Formula & Symmetry & Method & Result \\
\hline
LaRh$_{2}$Sn intermetallic & No. 166 & r²SCAN & resistivity times mean free path along worst axis 25.3 ×10⁻¹⁶ Ω m² \\
LaCu6Al5 & Fddd & r²SCAN & resistivity times mean free path along worst axis 29.1 ×10⁻¹⁶ Ω m² \\
YSc2B6 & P6/mmm & r²SCAN & resistivity times mean free path along worst axis 13.3 ×10⁻¹⁶ Ω m² \\
La2Ni3ZnGa4 & P-4m2 & r²SCAN & resistivity times mean free path along worst axis 22.3 ×10⁻¹⁶ Ω m² \\
Mg3Ni9C2P & P-3m1 & r²SCAN & resistivity times mean free path along worst axis 28.5 ×10⁻¹⁶ Ω m² \\
Mn2Pt9Bi & P4/mmm & r²SCAN & resistivity times mean free path along worst axis 19.7 ×10⁻¹⁶ Ω m²; spin polarisation of current 25 % \\
Mg13Ga2 & P-1 & r²SCAN & resistivity times mean free path along worst axis 20.3 ×10⁻¹⁶ Ω m² \\
Ca$_{2}$Ag$_{2}$Zn$_{15}$ intermetallic & No. 166 & r²SCAN & resistivity times mean free path along worst axis 17.8 ×10⁻¹⁶ Ω m² \\
ThOs$_{2}$Ge$_{2}$ (thorium osmium germanide) & No. 139 & r²SCAN & resistivity times mean free path along worst axis 23.3 ×10⁻¹⁶ Ω m² \\
MnNiAs$_{6}$ (manganese nickel arsenide) & No. 12 & r²SCAN & resistivity times mean free path along worst axis 26.0 ×10⁻¹⁶ Ω m² \\
CaMnIrSi2 & I-4m2 & r²SCAN & resistivity times mean free path along worst axis 22.5 ×10⁻¹⁶ Ω m²; spin polarisation of current 38 % \\
Sr$_{2}$LaAl$_{2}$O$_{7}$ (strontium lanthanum aluminum oxide) & No. 139 & r²SCAN & resistivity times mean free path along worst axis 89.4 ×10⁻¹⁶ Ω m²; spin polarisation of current -99 % \\
Sr$_{3}$Ni$_{4}$Zn$_{2}$ intermetallic & No. 12 & r²SCAN & resistivity times mean free path along worst axis 30.4 ×10⁻¹⁶ Ω m² \\
Ca$_{3}$YTi$_{4}$O$_{12}$ (calcium yttrium titanium oxide) & No. 6 & r2SCAN+U & resistivity times mean free path along worst axis 51.2 ×10⁻¹⁶ Ω m²; spin polarisation of current 100 % \\
Y3Co2In3 & C2/m & r²SCAN & resistivity times mean free path along worst axis 57.2 ×10⁻¹⁶ Ω m² \\
MnRh$_{5}$Pd$_{2}$ intermetallic & No. 139 & r²SCAN & resistivity times mean free path along worst axis 10.9 ×10⁻¹⁶ Ω m² \\
Co3Ni12Al & P4/mmm & r²SCAN & resistivity times mean free path along worst axis 14.2 ×10⁻¹⁶ Ω m²; spin polarisation of current 52 % \\
La$_{3}$Au$_{2}$Ga$_{9}$ intermetallic & No. 71 & r²SCAN & resistivity times mean free path along worst axis 27.8 ×10⁻¹⁶ Ω m² \\
AuAsTe & No. 8 & r2SCAN+rVV10 & resistivity times mean free path along worst axis 24.0 ×10⁻¹⁶ Ω m² \\
Au$_{3}$Ga$_{2}$Sn intermetallic & No. 51 & r²SCAN & resistivity times mean free path along worst axis 22.6 ×10⁻¹⁶ Ω m² \\
V2RhPd6 & C2/m & r²SCAN & resistivity times mean free path along worst axis 16.8 ×10⁻¹⁶ Ω m² \\
Zr$_{2}$CoH$_{5}$ (zirconium cobalt hydride) & No. 130 & r²SCAN & resistivity times mean free path along worst axis 25.6 ×10⁻¹⁶ Ω m²; spin polarisation of current 2 % \\
Ni$_{2}$FeGa intermetallic & No. 123 & r²SCAN & resistivity times mean free path along worst axis 12.5 ×10⁻¹⁶ Ω m²; spin polarisation of current 63 % \\
SrPd$_{2}$Al intermetallic & No. 194 & r²SCAN & resistivity times mean free path along worst axis 26.5 ×10⁻¹⁶ Ω m² \\
Pd$_{2}$Au$_{3}$Bi$_{4}$ intermetallic & No. 12 & r²SCAN & resistivity times mean free path along worst axis 25.2 ×10⁻¹⁶ Ω m² \\
Ba$_{3}$In$_{8}$Sn$_{3}$ intermetallic & No. 71 & r²SCAN & resistivity times mean free path along worst axis 33.7 ×10⁻¹⁶ Ω m² \\
Ag$_{2}$ZnGa$_{8}$ intermetallic & No. 12 & r²SCAN & resistivity times mean free path along worst axis 17.5 ×10⁻¹⁶ Ω m² \\
ordered Ba$_{0.75}$Ca$_{0.25}$Au & No. 123 & r²SCAN & resistivity times mean free path along worst axis 17.1 ×10⁻¹⁶ Ω m² \\
Ni$_{6}$AlSi (nickel aluminum silicide) & No. 123 & r²SCAN & resistivity times mean free path along worst axis 15.9 ×10⁻¹⁶ Ω m²; spin polarisation of current -3 % \\
La$_{3}$Pt$_{4}$Sn$_{4}$ intermetallic & No. 71 & r²SCAN & resistivity times mean free path along worst axis 32.1 ×10⁻¹⁶ Ω m² \\
Ca$_{2}$PtAu$_{3}$Sn$_{4}$ intermetallic & No. 115 & r²SCAN & resistivity times mean free path along worst axis 20.0 ×10⁻¹⁶ Ω m² \\
Pd$_{6}$Ag$_{5}$Bi intermetallic & No. 71 & r²SCAN & resistivity times mean free path along worst axis 19.7 ×10⁻¹⁶ Ω m² \\